DFT results

tetragonal Ru4Ir4Ni (I4/mmm, #139)
functional: HSE
remark: doubtful: it includes the strain energy of another functional's geometry
E_form: 0.03 eV/atom

tetragonal Ga3Al2As2Sb3 (I-4m2, #119)
functional: GGA-PBEsol
E_form: -0.19 eV/atom

Ru3Ni2Al5 (P2/m)
functional: LDA
remark: doubtful: it includes the strain energy of another functional's geometry
E_form: -0.71 eV/atom

NiSn (P63/mmc)
functional: vdW-DF2
remark: doubtful: it includes the strain energy of another functional's geometry
E_form: 0.09 eV/atom
observed: NiSn (phase not stated): formation enthalpy -62.7 kJ/mol (298 K)